Simulation summary

crystal & symmetry & system & functional & remark & result \\
\hline
Co & Fm-3m & B step (close-packed, with a triangular microfacet) on the (111) surface, unreconstructed, one layer high, from the vicinal (221) surface with terraces 7.1 Å wide, mean over the Co atoms with 9 neighbours within 2.94 Å & PBEsol & - & outward displacement from the bulk site (normal to the vicinal surface) -0.04 Å; mean change in its bond lengths from the bulk -1.0 %; centre of its occupied d states (relative to the Fermi level) -2.09 eV; atomic magnetic moment 1.71 μB \\
adsorption of RuO$_{4}$ on fluorinated anatase TiO$_{2}$(101) bearing 5.2 terminal and 5.2 bridging F per nm² & - & coverage 0.86 per nm², intact & ωB97M-V//r2SCAN+rVV10 & not checked against measurements & adsorption energy (negative if bound) -0.33 eV \\